Simulation summary

## BiCa4ITe2 [I4/mmm]
DFT (LDA) results
remark: doubtful
conduction-band effective mass: 0.32 mₑ

## CdMg2O5Zn2 [Imm2]
DFT-r2SCAN results
conduction-band effective mass: 0.26 mₑ

## SSe4TeY4 [Cm]
DFT-r2SCAN results
conduction-band effective mass: 0.41 mₑ

## Ag3AsO3 [R3c]
DFT-r2SCAN results
conduction-band effective mass: 1.00 mₑ